* Hf5BN4 (I4/m), compare: mixture: LDA against the same mixture relaxed again energy in LDA above the mixture of its competing phases 6 meV per atom
* C54 titanium digermanide (Fddd), compare: mixture: LDA against the same mixture relaxed again energy in LDA above the mixture of its competing phases -54 meV per atom
* Hf₄TaN₄ (I4/m), compare: mixture: LDA against the same mixture relaxed again energy in LDA above the mixture of its competing phases 46 meV per atom
* Gd₃AlO₆ (Cmc2₁), compare: mixture: LDA against the same mixture relaxed again energy in LDA above the mixture of its competing phases 31 meV per atom
* hexagonal Ni₂In, compare: mixture: LDA against the same mixture relaxed again energy in LDA above the mixture of its competing phases 96 meV per atom
* ordered Zr₀.₇₅Ti₀.₂₅N (R-3m), compare: mixture: LDA against the same mixture relaxed again energy in LDA above the mixture of its competing phases 39 meV per atom